DFT results

C4H4CuN2O4Re (P21/c, monoclinic) / r²SCAN+rVV10 / hole effective mass at 15° from the normal to the bc plane 2.7 m0 / mh* (15° from c) 12 m0 / hole effective mass along the b axis 49 m0
FeBrO2 (P2/c, monoclinic) / r²SCAN+U / hole effective mass along the b axis 0.32 m0 / hole effective mass at 16 degrees from the direction perpendicular to the ab plane 1.0 m0 / mh* (16° from a) 2.8 m0